DFT results

Interstitial Mo in monoclinic HfO2 (space group P21/c) (net spin 1 μB at charge +3 and 2 μB at charge +2, in a metastable form at charge +2) was studied in DD-r2SCAN (remark: a lower electronic state was found; the host also self-traps holes; such values missed their lab check), where its PL FWHM (0 K, hole capture, initial charge +2) equals 0.43 eV.
Interstitial Ta in 4H-SiC (space group P63mc) (net spin 0 μB at charge +1 and 1 μB at charge 0) was studied in r2SCAN (remark: a lower electronic state was found; such values missed their lab check), where its PL FWHM (0 K, hole capture, initial charge 0) equals 0.30 eV.
Within HISS, a Ta substitutional on Si in zinc-blende Si0.5Ge0.5 (an ordered alloy, net spin 1 μB at charge 0 and 2 μB at charge -1) (remark: such values missed their lab check) is found to have a luminescence band width at 0 K for capture of an electron by the defect with charge 0 of 0.06 eV and a PL FWHM (0 K, hole capture, initial charge -1) of 0.06 eV.
Within DD-r2SCAN, interstitial H in HfZrO4 (space group Pc) (net spin 0 μB at charge +1 and 1 μB at charge 0) (remark: one charge is never the lowest (negative U); the host also self-traps holes; such values missed their lab check) is found to have a PL FWHM (0 K, hole capture, initial charge 0) of 0.66 eV.
Within HISS, Rh at an interstitial site in GaN (gallium(III) nitride) (net spin 1 μB at charge +2 and 2 μB at charge +1) (remark: such values missed their lab check) is found to have a luminescence band width at 0 K for capture of an electron by the defect with charge +2 of 0.47 eV and a PL FWHM (0 K, hole capture, initial charge +1) of 0.40 eV.
An As substitutional on N in β-trisilicon tetranitride (space group P6_3/m) (on the N site with 3 Si neighbours at a mean 1.73 Å, net spin 0 μB at charge +2 and 1 μB at charge +1) was studied in DD-r2SCAN (remark: one charge is never the lowest (negative U); such values missed their lab check), where its luminescence band width at 0 K for capture of an electron by the defect with charge +2 equals 0.65 eV and its PL FWHM (0 K, hole capture, initial charge +1) equals 0.43 eV.
Within HISS, Sn at a substitutional site neighboring Pt at a substitutional site in Si (elemental silicon) (net spin 1 μB at charge +1 and 0 μB at charge 0) (remark: the spin is unsure; such values missed their lab check) is found to have a luminescence band width at 0 K for capture of an electron by the defect with charge +1 of 0.13 eV and a PL FWHM (0 K, hole capture, initial charge 0) of 0.11 eV.
A Re substitutional on Zr in m-zirconium oxide (net spin 2 μB at charge -1 and 1 μB at charge -2, in a metastable form at charge -2) was studied in HSE06 (remark: one charge is never the lowest (negative U); the host also self-traps holes; such values missed their lab check), where its PL FWHM (0 K, hole capture, initial charge -2) equals 0.47 eV.
Within r2SCAN, Fe on Si's site in alpha-quartz SiO2 (space group P3221) (net spin 4 μB at charge 0 and 5 μB at charge -1, in a metastable form at charge -1) (remark: such values missed their lab check) is found to have a luminescence band width at 0 K for capture of an electron by the defect with charge 0 of 0.63 eV and a PL FWHM (0 K, hole capture, initial charge -1) of 0.57 eV.
A missing O atom neighboring an Al substitutional on Ga in InGaZnO4 (indium gallium zinc oxide) (space group P2/m) (with its cations ordered, on the O site with 2 Ga + 2 Zn neighbours at a mean 1.99 Å, net spin 1 μB at charge +1 and 0 μB at charge 0, in a metastable form at charge +1) was studied in HSE06 (remark: one charge is never the lowest (negative U); the pair isn't bound at some charges; such values missed their lab check), where its PL FWHM (0 K, hole capture, initial charge 0) equals 0.46 eV.
Within DD-r2SCAN, a Cd substitutional on Al in α-aluminium oxide (net spin 2 μB at charge +1 and 1 μB at charge 0) (remark: such values missed their lab check) is found to have a luminescence band width at 0 K for capture of an electron by the defect with charge +1 of 0.59 eV and a PL FWHM (0 K, hole capture, initial charge 0) of 0.55 eV.
Within HISS, Co at a substitutional site in Ge (germanium) (net spin 1 μB at charge 0 and 2 μB at charge -1) (remark: may be a broken-symmetry spin state; depends on the cell's size; such values missed their lab check) is found to have a luminescence band width at 0 K for capture of an electron by the defect with charge 0 of 0.06 eV and a PL FWHM (0 K, hole capture, initial charge -1) of 0.05 eV.